Calculated properties

lithium gold chloride (LiAuCl2) [#123]
functional: optB88-vdW
CBM effective mass: 0.28 m_e

Hf3N2O3 [#63], +2.25% strain along [001], no Poisson relaxation
functional: rev-vdW-DF2
CBM effective mass: 0.92 m_e

HfZrGe2O8 [P2]
functional: mBJ
remark: doubtful
CBM effective mass: 1.38 m_e

Cd2BiTaO6 [R-3], -3% biaxial strain in the (0001) plane, other dimensions held
functional: LAK
CBM effective mass: 0.48 m_e

scandium copper indium oxide (ScCu2InO4) [#12], biaxially strained by -3% in the (001) plane
functional: GGA-PBE
CBM effective mass: 0.53 m_e

GaInBN3 [P3m1]
functional: optB88-vdW
CBM effective mass: 0.16 m_e

barium aluminum tin oxide (BaAl2SnO6) [#121]
functional: GGA-PBEsol
CBM effective mass: 0.24 m_e

ordered GeS0.25Se0.75 [#6]
functional: GGA-PBE
CBM effective mass: 0.24 m_e

RbLiTa2O6 [Pmm2], +2% uniaxial strain along [100]
functional: SCAN
CBM effective mass: 0.51 m_e

HfSiO4 [#216]
functional: DFT-LDA
CBM effective mass: 0.65 m_e

ordered WS0.5Se1.5 [#156], ε_[1-100] = -1.5%, uniaxial
functional: PBE+D3(BJ)
remark: doubtful
CBM effective mass: 0.45 m_e

ordered PbS0.25Se0.25Te0.5 [#160], biaxially strained by +2% in the (0001) plane
functional: DFT-LDA
remark: doubtful: the gap is so narrow that the bands may be inverted
CBM effective mass: 0.12 m_e